Computed values

Crystal; Space group; Case; Functional; Mean electron mass [m_e]
monoclinic GeSe₂Sn; P2₁/m; sheet, 3 monolayers; SCAN; 0.20